Calculated properties

compound  space group  functional  magnetic moment [μB per atom]
NaLi2Pd4H  I4mm  r2SCAN meta-GGA  0.0
dmitryivanovite (Al2CaO4)  -  r2SCAN meta-GGA  0.0